First-principles data

At the r²SCAN level, Cs2NiH5 (P4/mmm) shows a bulk elastic modulus of 20 GPa.
At the PET-OMAD-S (machine-learned potential) level, Ba$_{2}$CaS$_{3}$ (#164) shows a bulk elastic modulus of 48 GPa.
According to r²SCAN, MnAl$_{6}$Si$_{2}$ (#189) has a bulk elastic modulus of 104 GPa.
At the GGA-PBEsol level, Ti$_{2}$PtSiGe (#87) shows a bulk elastic modulus of 173 GPa.
According to GGA-PBEsol, LaRuSi2 (Cmcm) has a bulk elastic modulus of 124 GPa.
At the MACE-MPA-0+D3(BJ) (machine-learned potential) level, MgGa$_{2}$SnO$_{6}$ (#164) shows a bulk elastic modulus of 58 GPa.
At the PET-MAD-S 1.6 (machine-learned potential) level, Cd$_{3}$ZnSSe$_{3}$ (#156) shows a bulk elastic modulus of 52 GPa.
At the PET-OMAD-S (machine-learned potential) level, Pt$_{7}$Ge (#225) shows a bulk elastic modulus of 252 GPa.